DFT results

cubic perovskite CsPbBr3 by r2SCAN+D3(BJ) (remark: doubtful: it includes the strain energy of another functional's geometry) → ΔHf -1.6 eV atom⁻¹
α-PbO, atomically thin sheet, 1 layer by LDA (remark: doubtful: it includes the strain energy of another functional's geometry) → ΔHf -1.2 eV atom⁻¹
NbWSe4 (Cm, #8), atomically thin sheet, 1 layer by LDA (remark: doubtful: it includes the strain energy of another functional's geometry) → ΔHf -0.7 eV atom⁻¹
Co2GeSi (P2_1, #4) by PBE → ΔHf -0.4 eV atom⁻¹
Si4C2SnGe (I-4, #82) by LDA → ΔHf 0.2 eV atom⁻¹
CoCuAl2 (Pmn2_1, #31) by PET-OMat-S (machine-learned potential) → ΔHf -0.3 eV atom⁻¹
Sn2CGe (R3m, #160) by PET-MAD-S 1.6 (machine-learned potential) → ΔHf 0.6 eV atom⁻¹
AuInTe2 (R3m, #160) by BLYP (remark: doubtful: it includes the strain energy of another functional's geometry) → ΔHf -0.3 eV atom⁻¹
CuZnO2 (P3m1, #156) by r2SCAN → ΔHf -1.1 eV atom⁻¹
NbW3S4Se4 (R3m, #160) by PBE+D3(BJ) → ΔHf -0.8 eV atom⁻¹
GaS (R-3m, #166) by PBE+D3(BJ) → ΔHf -0.7 eV atom⁻¹; vs experimental value: GaS (P63/mmc): formation enthalpy -194.1 kJ/mol (298 K)
VOCl (Pmmn, #59) by rev-vdW-DF2 → ΔHf -2.0 eV atom⁻¹; vs experimental value: formation enthalpy -607 kJ/mol (298.15 K)
zinc-blende AlP (F-43m) by PET-OMat-S (machine-learned potential) → ΔHf -0.6 eV atom⁻¹; vs experimental value: formation enthalpy -39.3 kcal/mol (298 K)
Y2Al2GeSi (Amm2) by PBEsol → ΔHf -0.7 eV atom⁻¹
K12C2TeSe (P2/m, #10) by PBE+D3(BJ) (remark: doubtful: it includes the strain energy of another functional's geometry) → ΔHf 0.2 eV atom⁻¹
Zr2Ti2C3N (R3m) by r2SCAN → ΔHf -1.3 eV atom⁻¹
InGaAlAs3 (Imm2, #44) by PET-OMAD-S (machine-learned potential) → ΔHf -0.3 eV atom⁻¹
3R-MoSe2, atomically thin sheet, 1 layer by PBE+D3(BJ) → ΔHf -0.6 eV atom⁻¹
Hg2AsI (R3m) by PBEsol → ΔHf -0.1 eV atom⁻¹
SnGeSi2O8 (P1) by SevenNet-0+D3(BJ) (machine-learned potential) → ΔHf -2.2 eV atom⁻¹
GeBiSbTe4 (R3m), sheet, 1 layer by PET-OMAD-S (machine-learned potential) (remark: doubtful: it includes the strain energy of another functional's geometry) → ΔHf -0.1 eV atom⁻¹
NiZnS4 (P2_1/c, #14) by MACE-MPA-0 (machine-learned potential) → ΔHf -0.3 eV atom⁻¹
WMoS4 (Pm), sheet, 1 layer by LDA (remark: doubtful: it includes the strain energy of another functional's geometry) → ΔHf -1.0 eV atom⁻¹
Bi3AsSb4Se6Te6 (Pm, #6) by PET-OMat-S (machine-learned potential) (remark: doubtful: it includes the strain energy of another functional's geometry) → ΔHf -0.2 eV atom⁻¹
Ga5AlP4As2 (P3m1) by r2SCAN (remark: doubtful: it includes the strain energy of another functional's geometry) → ΔHf -0.5 eV atom⁻¹
Ag3In2BiO6 (C2/m, #12) by PBE+D3 → ΔHf -1.1 eV atom⁻¹
Y2ScAlO6 (R3, #146) by MACE-MPA-0 (machine-learned potential) → ΔHf -3.5 eV atom⁻¹
BaSr3S6 (Imm2) by PBEsol → ΔHf -1.7 eV atom⁻¹
tetradymite-type Sb2SeTe2 (R-3m), sheet, 1 layer by rVV10 → ΔHf -0.1 eV atom⁻¹
M'-LuTaO4 by LAK (remark: doubtful: it includes the strain energy of another functional's geometry) → ΔHf -3.6 eV atom⁻¹
tetragonal WO3 (P4/ncc, #130) by PBE (remark: doubtful: it includes the strain energy of another functional's geometry) → ΔHf -2.1 eV atom⁻¹; vs experimental value: WO3 (monoclinic, P21/c): formation enthalpy -842.7 kJ/mol (298 K)
Mg3Cu5 (Amm2) by PBE (remark: doubtful: it includes the strain energy of another functional's geometry) → ΔHf 0.0 eV atom⁻¹